Calculated properties

Crystal & Space group & System & Theory & Remark & Energy of formation [eV] \\
\hline
HfZr2CN2 & P3m1 & neutral Hf vacancy defect, 24-atom simulation cell, with respect to the elemental phases & rev-vdW-DF2 & doubtful: it includes the strain energy of another functional's geometry & 5.79 \\
CuAu-ordered InGaSb2 & P-4m2 & neutral Ga-on-Sb antisite, 32-atom cell, from the pure elements & PBE+D3(BJ) & doubtful: it includes the strain energy of another functional's geometry & 1.23 \\
TaRuN & P4/nmm & neutral Ru vacancy defect, 24-atom simulation cell, with respect to the elemental phases & PET-OMat-S (machine-learned potential) & - & 1.23 \\
MgZnO2 & P3m1 & neutral O vacancy (next to 1 Mg and 3 Zn), under +1.5% of biaxial strain in the (0001) plane, 36-atom cell, from the pure elements & LDA & - & 4.96 \\
K2BrCl & P4/mmm & neutral Cl vacancy, 32-atom cell, from the pure elements & r2SCAN & - & 4.87 \\
Nb2CN & P3m1 & neutral antisite N on the C sublattice, 36-atom simulation cell, with respect to the elemental phases & PET-OMAD-S (machine-learned potential) & doubtful: it relaxed to a cell whose proportions differ from the given one's by over 8% & -1.84 \\
TaNbO5 & C2/m & neutral antisite Nb on the Ta sublattice, 28-atom simulation cell, with respect to the elemental phases & r²SCAN+rVV10 & doubtful: it includes the strain energy of another functional's geometry & 0.63 \\
Sn6GeSi5 & P1 & neutral Li interstitial, 24-atom cell, from the pure elements & PBE+D3 & doubtful: it includes the strain energy of another functional's geometry & -0.22 \\
NbMoSe4 & P-6m2 & neutral Se vacancy defect (next to 3 Mo), 24-atom simulation cell, with respect to the elemental phases & LDA & doubtful: it includes the strain energy of another functional's geometry & 3.61 \\
InGaPAs & R3m & neutral native In interstitial, 28-atom simulation cell, with respect to the elemental phases & LDA & doubtful & 2.04 \\
Mo2S3Se & P3m1 & neutral interstitial F, 24-atom simulation cell, with respect to the elemental phases & LDA & - & -0.98 \\
Cs5RbCl6 & P-3m1 & neutral Cs vacancy defect (site 1 of 3), 36-atom simulation cell, with respect to the elemental phases & PBEsol & - & 5.30 \\